First-principles data

r2SCAN+rVV10 predicts that the reaction O-AlMeCl* + OH → O-AlCl(OH)* + Me (ligand's substitution by a radical; following O-H* + AlMe2Cl → O-AlMeCl* + CH4; the grafted Al is bonded to one O and one OH of the surface) on hydroxylated α-cristobalite SiO$_2$(101) with 4.9 single silanols per nm² (1.63 nm² simulation cell) (remark: not checked against measurements; a barrierless path may exist; the saddle may be that of another motion; the surface has already gained unpaired spins) has an activation barrier (from the adsorbed state) of 0.16 eV.